Computed values

formula, space group, case, theory, result
orthorhombic Al4P2AsSb, Pmm2, -, PBE0-1/3, calculated lowest direct band-gap energy E_dir 2.474 eV
triclinic NbTaGa2Ba2O10, P-1, (001) in-plane biaxial strain of -1.2%, DD-r²SCANH+SOC, calculated E_gap 5.68 eV
hexagonal VTiB4, P6/mmm, -, PBEsol, phonon-limited in-plane resistivity ρ_ab at 300 K 7.137 μΩ-cm; e-ph resistivity at 300 K (I ∥ c) 8.170 μΩ-cm; electron-phonon coupling parameter 0.277; mean free path of electrons at 300 K 13.10 nm
TiNbMoAl, P4mm, +1.8% shear strain between [001] and [110], r2SCAN, density of states within about 0.2 eV of the Fermi energy 0.470 states/eV per atom; average v_F 2.886 10⁵ m/s; strain-induced change in total energy 1.365 meV per atom; shear stress σ_s 1.429 GPa